Within r²SCAN, the (110) surface of ScTi2Ru3 (Cmmm) is found to have a surface energy γ of 2.72 J m⁻².

The (1-11) facet of Na5Mn2AlF12 (P-1) was studied in r²SCAN, where its surface energy γ equals 0.51 J m⁻².

The (0001) facet of NaSc2AsS2 (R3m) was studied in r²SCAN, where its surface energy γ equals 0.63 J m⁻².

The (14-50) facet of Bi6TeO12 (R-3) was studied in r²SCAN, where its surface energy γ equals 0.31 J m⁻².

The (201) facet of SmNiB4 (Cmmm) (ISPIN = 1) was studied in r²SCAN, where its surface energy γ equals 1.78 J m⁻².

Within r²SCAN+rVV10, the (11-20) facet of tungsten diselenide (R3m) is found to have a surface energy γ of 1.52 J m⁻².

Within r²SCAN, the (114) facet of chalcopyrite CdSiSb2 (remark: may be polar) is found to have a surface energy γ of 0.59 J m⁻².

The (100) surface of SrBi4Ta2O11Te (Pmc21) was studied in r²SCAN, where its surface energy γ equals 0.42 J m⁻².

Within r²SCAN, the (111) facet of ScTiRuRh (F-43m) is found to have a surface energy γ of 2.44 J m⁻².

The (10-10) facet of NiAs-type manganese selenide was studied in r²SCAN, where its surface energy γ equals 0.60 J m⁻².

Within r²SCAN+rVV10, the (21-30) facet of boron phosphide (P63mc) is found to have a surface energy γ of 2.22 J m⁻².

Within r²SCAN+rVV10, the (01-11) facet of TiTa2 (P-3m1) is found to have a surface energy γ of 2.60 J m⁻².

Within r²SCAN, the (101) facet of Sr3Ir2O8 (P21/m) is found to have a surface energy γ of 0.64 J m⁻².

Within r²SCAN, the (11-20) surface of Tb2Fe12As7 (P-6) is found to have a surface energy γ of 1.24 J m⁻².

Within r²SCAN, the (001) facet of LaNi2P2 (I4/mmm) (ISPIN = 1) is found to have a surface energy γ of 1.21 J m⁻².

The (110) facet of calcium bismuth tantalate (C2/m) was studied in r²SCAN+rVV10, where its surface energy γ equals 1.07 J m⁻².

The (11-20) surface of ErHg3 (P63/mmc) was studied in r²SCAN (remark: perhaps lowered by a distortion), where its surface energy γ equals 0.72 J m⁻².

The (20-23) surface of delta′-NbN (P63/mmc) was studied in r²SCAN, where its surface energy γ equals 2.66 J m⁻².

The (011) facet of Cu3AlGeS5 (P1) was studied in r²SCAN, where its surface energy γ equals 0.49 J m⁻².

The (0001) facet of Na4F (R-3m) was studied in r²SCAN, where its surface energy γ equals 0.29 J m⁻².

The (331) facet of Rb2GeCl6 (Fm-3m) was studied in r²SCAN+rVV10, where its surface energy γ equals 0.22 J m⁻².

Within r²SCAN, the (100) facet of rock salt titanium nitride is found to have a surface energy γ of 1.52 J m⁻².

The (100) facet of Ba3Bi4O12 (Im-3m) was studied in r²SCAN+rVV10, where its surface energy γ equals 0.89 J m⁻².

The (01-15) surface of YAgGeTe3 (R3m) was studied in r²SCAN (remark: perhaps lowered by a distortion), where its surface energy γ equals 0.32 J m⁻².